DFT results

Formula	System	Functional	Remark	Result
reaction Ru(acac)2(CO)2* → Ru(acac)2(CO)* + CO* on Al-terminated RuAl(100)	acac: acetylacetonate	harmonic transition-state theory on optB88-vdW//rev-vdW-DF2	the same calculation in rev-vdW-DF2 missed its lab check on barriers; the barrier may be far too high, as the path may not begin at the reactant's lowest pose	log10 k_f(200 °C) in s⁻¹ -12.7; log10 k_f(300 °C) in s⁻¹ -8.3; log10 k_f(400 °C) in s⁻¹ -5.2
N2O on clean Al(111)	0.91 intact molecules per nm²	vdW-DF2	the slab relaxes otherwise than in r2SCAN+rVV10; at best metastable, as a reacted form is lower in r2SCAN+rVV10	shortest bond from adsorbate O to surface Al 1.87 Å
amorphous Ga-Zn oxide (Ga:Zn = 5:1)	O atom (bonded to 2 Ga and 1 Zn; to 3 Ga without the defect; 3.43 Å from the defect) at interstitial H (charge -1; as a hydroxyl; nearest metals Ga at 2.4 Å, Zn at 2.5 Å, Zn at 2.5 Å, Ga at 2.6 Å and Ga at 2.7 Å)	r2SCAN meta-GGA	not checked against measurements; a learned potential made the glass; metals trap two of the electrons; includes a lasting rearrangement of the glass; without the cell's charged background, about 0.2 eV higher per unit of positive charge; with the core hole its sign may differ	initial-state oxygen 1s core-electron binding energy minus its mean value in the film without defects 0.05 eV; O 1s binding energy shift without final-state effects, relative to the same atom in the absence of the defect -0.17 eV
clean 2×1-reconstructed Ge(001) surface	band of the symmetric Si-Cl stretch of Cl bonded to Si (one mode per cell) at the reacting site after the step SiH2Cl2(g) → SiHCl2* + H* (at the two atoms of one dimer (bare Ge and bare Ge)), cell area 2.6 nm²	DFT (PBEsol)	the product may have lower forms	average length of the stretching bonds 2.061 Å